Calculated properties

| Crystal | Case | Theory | Remark | κL (300 K, defect mass perturbation only) [W m⁻¹ K⁻¹] |
|---|---|---|---|---|
| 4H-carborundum | Fe substituting for Si, 4H, hexagonal silicon site, +1 charge state with 1 unpaired electron, defect density 1e20 cm⁻³, electron-phonon scattering neglected, isotropic average | r2SCAN + T-matrix and Boltzmann transport | this method missed its lab check on dopants that give free carriers; leaves out scattering by the defect's spin or reorientation | 283 |